hydrogenated amorphous SiCN with 39 atomic percent hydrogen (simulated as Si36N22C28H54), reaction Si-N + CH3OH → Si-OCH3 + H-N of one molecule with one Si-N bond, at one 1.77 Å bond picked as typical, with the attacked Si bonded to 1 N and 3 C, and the leaving N to 3 Si at angles of 113° and 119° to the bond, with the molecule beside it, before it reacts by r²SCAN+rVV10 (remark: the glass is a bond-switching model) => Si–N distance for the scissile bond (attacked to departing atom) 1.78 Å, r(Si_attacked–O_molecule) 3.71 Å, r(O_mol···H_transferred) 0.98 Å, separation between the departing nitrogen and the hydrogen being transferred 2.01 Å
amorphous silicon nitride with 20 at.% incorporated H (SiN:H, simulated as Si44N62H26), reaction Si-N + H2S → Si-SH + H-N of one molecule with one Si-N bond, at one 1.79 Å bond picked for a low transition state, for a low product and as typical, with the attacked Si bonded to 1 H and 3 N, and the leaving N to 1 H and 2 Si at angles of 109° and 136° to the bond, with the molecule beside it, before it reacts by r²SCAN+rVV10 (remark: the glass is a bond-switching model) => Si–N distance for the scissile bond (attacked to departing atom) 1.79 Å, r(Si_attacked–S_molecule) 3.01 Å, r(S_mol···H_transferred) 1.35 Å, separation between the departing nitrogen and the hydrogen being transferred 3.76 Å